First-principles data

HSE12s run on triclinic NiAg₂Cu₂Ir₂ in P1, No. 1, ordering with P1 symmetry, 68% of pairs unlike (remark: doubtful: it includes the strain energy of another functional's geometry) finished: total energy with respect to the Cm configuration with 82% unlike-atom pairs = -54.53 meV atom⁻¹